When a Bi-on-Se antisite defect in BiYSe$_3$ (space group P2$_1$/m) (2e site (0.75, 0.25, -0.02)) is calculated with r2SCAN+rVV10 with HSE06 band edges (remark: further charges may be stable), the unpaired electrons (charge +3) is 0.00, the unpaired electrons (charge 0) is 1 and the unpaired electrons (charge -1) is 0.00.
When Sb on Sn's site in MgHgSn2As4 (space group I-4) (site 2d at 0 0.5 0.75) is calculated with hybrid DFT (HSE06), the transition level above valence band (+1/0) is 0.46 eV and the transition level below conduction band (+1/0) is 0.00 eV.
We ran DFT (r2SCAN) on the (11-20) surface of SrPdWO6 (space group P312) (ending in O over O) and found that its outer atoms move out from slab middle (O) is -0.25 Å.
We ran PBE0 on N on the O site paired with F at an interstitial site in baddeleyite-type HfO$_2$ (remark: N_O–F_i(+4) can rearrange into a lower defect; the host may rearrange around N_O–F_i(+4); N_O–F_i(+3) can rearrange into a lower defect; the host may rearrange around N_O–F_i(+3); N_O–F_i can rearrange into a lower defect) and found that its transition level above valence band (+4/+3) is 1.38 eV.
When a (010)-oriented surface of AlNaK$_2$P$_2$ (space group Ibam) (outermost layer K, subsurface P, from the bulk band edges) is calculated with r2SCAN+rVV10, the ionization energy is 2.00 eV.
When the (10-10) surface of NiAs-type IrSn (space group P63/mmc) (ending in Sn over 2 Ir) is calculated with DFT (r2SCAN), the outer atoms move out from slab middle (Sn) is -0.30 Å.
When Li on the Sr site in WSr$_3$O$_6$ (space group R$\bar{3}$) is calculated with hybrid DFT (HSE06), the transition level above valence band (+1/0) is 0.89 eV, the transition level below conduction band (+1/0) is 3.84 eV, the transition level above valence band (0/-1) is 1.21 eV and the transition level below conduction band (0/-1) is 3.53 eV.
We ran r2SCAN+U+rVV10 on a (010)-oriented surface of CrF$_5$ (space group Pbcm) (outermost layer 2 F, subsurface F and Cr) and found that its outer atoms move out from slab middle (F) is 0.02 Å.